* 4H-SiC in P63mc, Al on C's site, 4H polytype, hexagonal (h) C site, charge -1, no free-carrier scattering, 1e20 defects/cm³, averaged over directions: PBEsol (partly with r²SCAN force constants) + T-matrix and Boltzmann transport (remark: the same calculation in r2SCAN missed its lab check on dopants that give free carriers; from a small supercell, whose images affect the defect strongly) lattice thermal conductivity at 300 K (with only the defect's mass change) 370 W/(m K)